When a N-for-O substitution (N_O) in anatase (TiO2) (overall spin moment 0 μB when the defect charge is +7, 1 μB when it is +6) is calculated with DD-r²SCAN (remark: it has rearranged away from the named sites; the same atoms are lower as another defect; one charge is never the lowest (negative U); an unsure charge correction; the host also self-traps holes; such values missed their lab check), the vertical optical transition energy for hole ionization at q = +7 is 3.68 eV.